[harmonic transition-state theory on r²SCAN+rVV10//rev-vdW-DF2] loss of one H atom from adsorbed CHCHCHCHC to the Ni(111) surface, leaving CHCCHCHC* and H* (remark: the same calculation in rev-vdW-DF2 missed its lab check on barriers): log10(kf/s⁻¹) at 200 °C = 4.2, log10(kf/s⁻¹) at 300 °C = 5.8, log10(kf/s⁻¹) at 400 °C = 7.0, log10 kb (s⁻¹ per site, unit coverages) at 300 °C = 3.9
[harmonic transition-state theory on optB88-vdW//rev-vdW-DF2] dissociation of MoH2* into MoH* and H* on Si-terminated hexagonal MoSi2(10-11) (remark: the same calculation in rev-vdW-DF2 missed its lab check on barriers; the surface itself rearranges; an adsorbed atom has sunk below the surface; the barrier may be far too high, as the path may not begin at the reactant's lowest pose): log10(kf/s⁻¹) at 200 °C = 9.4, log10(kf/s⁻¹) at 300 °C = 10.1, log10(kf/s⁻¹) at 400 °C = 10.6
[harmonic transition-state theory on rev-vdW-DF2] surface reaction CH3C(C)(CH2)NH2(ads) → CH3C(CH2)NH2(ads) + C(ads) on Mo/N-terminated β-Mo2N(001) (remark: this method missed its lab check on barriers): log10(kf/s⁻¹) at 200 °C = 5.9, log10(kf/s⁻¹) at 300 °C = 7.2, log10(kf/s⁻¹) at 400 °C = 8.2, log10 kb (s⁻¹ per site, unit coverages) at 300 °C = 1.7
[harmonic transition-state theory on rev-vdW-DF2] surface step WCl5* + SiI3* → WCl4* + SiClI3* on the silicon-terminated (112) face of tetragonal WSi2 (remark: this method missed its lab check on barriers; a much lower path may exist; a reactant or product has no intact minimum; further bonds break past the saddle): log10 k_fwd (s⁻¹ per site, unit coverages) at 200 °C = 1.0, log10 k_fwd (s⁻¹ per site, unit coverages) at 300 °C = 3.1, log10 k_fwd (s⁻¹ per site, unit coverages) at 400 °C = 4.5